Calculated properties

Cs2LiScCl6 (No. 225) / HSE06 / calculated band gap Eg 5.38 eV
MoSb2O6(001) surface (No. 12) / r²SCAN+rVV10 (remark: the crystal distorts in a learned potential) / electron affinity at the semilocal level 4.84 eV / ionization potential (semilocal DFT) 6.63 eV
BaBS3 (No. 14) / r²SCAN / formation enthalpy -1.30 eV/atom
Zn2GeSiAs4 (No. 82) / HSE06 / calculated band gap Eg 1.42 eV
BaCu2Se3 (No. 11) / r²SCAN+rVV10 / bulk elastic modulus 44 GPa
InAsTe3 (P21/c) / r²SCAN+rVV10 / shear modulus of elasticity 9 GPa / E-modulus 22 GPa
BaBiSb(102) surface (No. 11) / r²SCAN+rVV10 / surface energy 0.58 J m-2
TmOs2Si2(001) surface (No. 139) / r²SCAN / electron work function 2.67 eV
ErFe6Al6 (No. 71) / r²SCAN (remark: 4f moments left out; the magnetic order is undecided) / maximum local magnetic moment 2.31 Bohr magnetons / μ_0M_s 0.77 T / magnitude of the spin polarisation of the Fermi-level density of states 1 % / energy of the lowest non-ferromagnetic order relative to the ferromagnetic state 3 meV per magnetic atom
Sb3AsTe6 (No. 11) / the study of doping limits (r²SCAN+rVV10, against HSE06's band edges) / E_pin(p-type) − E_VBM -0.10 eV
CsCl-type ScPd(211) surface / PBEsol / electron work function 3.42 eV
Ca2AgSbO6 (No. 11) / r²SCAN+rVV10 / volume 12.6 A^3/atom